Calculated properties

monoclinic zirconium(IV) oxide, C-Mg pair (CO–MgZr), charge -1, spin 1/2, on the O site with 3 Zr at a mean 2.09 Å, about C1 symmetry, nucleus: Zr with 6 O at 2.05 to 2.29 Å and 1 C at 2.61 Å, 2.61 Å from the atom with the most spin | DD-PBE0 on HSE06 geometries (remark: this charge is never the stable one) | net spin within the atom's Voronoi cell: 0.094 electrons
A-type lanthanum sesquioxide, F replacing O (FO), O site, CN = 6 (La), d_avg = 2.73 Å, M = 1 μB (q = 0), 0 μB (q = -1), metastable at q = -1 | HSE06 (remark: from an extrapolated curve; such values missed their lab check) | Franck–Condon relaxation energy in charge state -1 after a vertical transition from charge state 0: 0.58 eV | Huang–Rhys factor S for relaxation in charge state -1 from the geometry of charge state 0: 17
gas-phase dissociation MoO2(NMe2)⁺ → MoO2 + NMe2⁺ (rearranged) | ωB97M-V//ωB97X-D3(BJ) (remark: not checked against measurements) | ΔE_diss(0 K): 1.49 eV
amorphous Al2O3 with 7.2 F per nm², Si atom (in Cl2HSi; bonded to H and 2 Cl, and to O of the surface) of reacted SiHCl3 (split into Cl2HSi (on O) and Cl (on Al)), coverage 0.90 per nm² | r2SCAN on r2SCAN+rVV10 geometries (remark: one small patch, and a learned potential made the glass; the surface is metastable, as it has a lower form; other products may be lower) | Si Bader charge (ground state): 2.92 e | atoms-in-molecules (AIM) charge on Si with the core vacancy present and its charge counted: 2.46 e | adsorbate Bader electron gain in the core-hole state (overstates charge transfer): 0.29
Pt (Fm-3m), I migration by the interstitial mechanism, on the way I takes a site of Pt and pushes that atom out, at the highest saddle for diffusion in three dimensions, I next to 6 Pt, host Pt displaced off the lattice sites | r2SCAN (remark: run without spin, though r2SCAN would give the crystal moments) | I LVM energy (lowest of 3 modes, fixed host): 16 meV | intermediate ħω of the three localized I modes in a rigid host lattice: 19 meV | highest I vibrational frequency ħω in the rigid-lattice approximation: 36 meV
Se-site-doped ZnSe (F-43m) with 3.4×10²⁰ Cl atoms per cm³ (1.56% of that sublattice), without spin-orbit coupling, periodic arrangement of neutral dopant atoms, undoped bulk r2SCAN cell dimensions | TASK on r2SCAN geometries (remark: the same calculation in HSE06 missed its lab check) | ΔEBM (pristine host, rigid-band model, equal electron density): 0.845 eV | rigid-band electron optical effective mass of the undoped host at equal carrier density: 0.321 m₀ | rigid-band unscreened plasma energy of the pristine host at equal electron density: 1.22 eV
Al(111) clean surface, reaction AlMe2* → AlMe* + Me* (further dissociation; following AlMe3 → AlMe2* + Me*; the grafted Al is bonded to two Al of the surface), slab model with a 1.10 nm² lateral cell | RPBE//r2SCAN+rVV10 (remark: not checked against measurements) | reaction energy ΔE: 0.21 eV
borophosphosilicate glass with three B and two P to 14 Si (modelled as Si28B6P4O75), reaction B-O + H2S → B-SH + H-O of one molecule with one B-O bond, at one 1.37 Å bond picked for a low transition state, with the attacked B bonded to 3 O, and the leaving O to 1 B and 1 Si at an angle of 118° to the bond | PBE0-D3(BJ) on r2SCAN+rVV10 geometries (remark: the glass is a bond-switching model; the attacked bond doesn't fully break) | computed zone-centre energy gap of the cell at the product geometry: 5.91 eV
gallium monoarsenide (GaAs) (F4̄3m, no. 216), As-site Se at the 30° Ga-core Shockley partial, Burgers vector 1/6⟨112⟩, line along ⟨110⟩, glide plane (111), core structure: glide set, with its core atoms paired along the line, one defect per 16.0 Å of line | r2SCAN | Se nearest-neighbour distance at the dislocation core (q = +1): 2.51 Å | Löwdin Q(Se), core site, charge state +1: 0.02 e | distance r from the core center, most stable site, charge state +1: 3.1 Å | excess Voronoi volume, in the undecorated dislocation core, of the lowest-energy site for defect charge +1: -0.4 %
gaseous Nb(iPr)Cl3, name: trichloro(isopropyl)niobium | ωB97M-V//ωB97X-D3(BJ) (remark: not checked against measurements) | adiabatic electron affinity: 2.10 eV
amorphous InGaZnO_x (In/Ga/Zn molar ratio 1/4/1), O atom (neighbours Ga at 1.90 Å (which has 5 O), Zn at 1.99 Å (3 O), In at 2.20 Å (5 O), In at 2.22 Å (5 O); 2.56 Å from the defect) at interstitial H (charge -1; as H on metal; nearest metals Zn at 1.8 Å, In at 1.9 Å, Ga at 2.9 Å, Zn at 2.9 Å and In at 3.1 Å) | HSE06 on r2SCAN geometries (remark: such values missed their lab check; a learned potential made the glass; usually not the lowest form at this charge) | ¹⁷O quadrupole coupling constant (C_Q): 3.08 MHz | electric field gradient asymmetry parameter: 0.54
α-cristobalite SiO₂(101) with a single-silanol density of 4.9 nm⁻², reaction O-AlEt2* + H → O-AlEt* + C2H6 (ligand's removal by a hydrogen atom; following O-H* + AlEt3 → O-AlEt2* + C2H6; the grafted Al is bonded to one O and one OH of the surface), simulation box cross-sectional area: 1.63 nm2 | r2SCAN+rVV10 (remark: not checked against measurements) | adsorption energy E_ads of the reactant (negative = exothermic): -0.06 eV | E(separated products) − E(separated reactants): -1.01 eV | energy of the adsorbed products relative to the separated reactants, prior to desorption: -1.29 eV | volatile by-product desorption energy: 0.29 eV